When a N interstitial in monoclinic Ga2O3 (q = 0, S = 1/2, approximately C1 symmetry) is calculated with PBEsol on HSE06 geometries, the combined contribution of all gallium atoms to the net spin magnetisation is 0.04 electrons, the combined contribution of all nitrogen atoms to the net spin magnetisation is 0.61 electrons and the combined contribution of all oxygen atoms to the net spin magnetisation is 0.35 electrons.
We ran HSE06 on a vacancy of Zn next to interstitial H in InGaZnO4 [P2/m] (Ga and Zn ordered in rows, charge 0, spin 1/2, about C1 symmetry) (remark: this charge is never the stable one) and found that its combined contribution of all gallium atoms to the net spin magnetisation is -0.01 electrons, its combined contribution of all hydrogen atoms to the net spin magnetisation is 0.00 electrons, its combined contribution of all indium atoms to the net spin magnetisation is 0.00 electrons, its combined contribution of all oxygen atoms to the net spin magnetisation is 1.02 electrons and its combined contribution of all zinc atoms to the net spin magnetisation is 0.00 electrons.